* amorphous InGaZnO$_{4}$ cooled from the melt at 270 K/ps, H atom (neighbours In at 1.75 Å (which has 5 O), Zn at 1.99 Å (4 O); nearest O at 2.52 and 2.55 Å) at interstitial H (charge -1; as H on metal; nearest metals In at 1.8 Å, Zn at 2.0 Å, Zn at 2.5 Å, Ga at 3.2 Å and Zn at 3.2 Å): LAK on r2SCAN geometries (remark: such values missed their lab check, which had only other elements; a learned potential made the glass; usually not the lowest form at this charge; includes a lasting rearrangement of the glass) C_Q(²H) 0.069 MHz, quadrupole asymmetry parameter η 0.08